Computed values

Q: What does r²SCAN give for AsPO5 in C2/c?
A: The Vzz(As) is -12.5 ×10²¹ V/m², the (Vxx − Vyy)/Vzz at the As site is 0.69, the unsigned quadrupole coupling constant (QCC) of As is 93.6 MHz, the highest nuclear quadrupole resonance frequency of arsenic is 50.4 MHz, the Vzz(P) is 1.51 ×10²¹ V/m² and the (Vxx − Vyy)/Vzz at the P site is 0.07.